Crystal	Symmetry	Case	Theory	Result
MgY2Zn2Cd2	P-1	P-1 ordering, 29% unlike pairs	r2SCAN	ΔEf -0.32 eV atom⁻¹
TiPt2SSe5	P3m1	biaxially strained by +1% in the (0001) plane	r2SCAN+D3(BJ)	mean atomic volume 21.3 Å3/atom
Zr3Pt4As4	I-42m	-	PET-OMat-S (machine-learned potential)	incompressibility 107 GPa
Ta5CoSi2	P-4m2	-	optB86b-vdW	mean density of states in a window of roughly ±0.2 eV centred on EF 0.688 states/eV per atom